formula, case, method, remark, lower end of the W–W bond-length range [Å], length of the longest tungsten–tungsten bond [Å], W–Cl bond length to the adsorbate [Å]
bare (110)-oriented tungsten surface, "surface W atom (bonded to 10 W, and to Cl of the adsorbate; level with the adsorbate-free surface's top heavy atom; one of 9 alike) beside the adsorbed product of the step MoCl5 → MoCl4* + Cl*, coverage = 0.88/nm2", r2SCAN+rVV10, the product may have lower forms, 2.68, 3.16, 2.60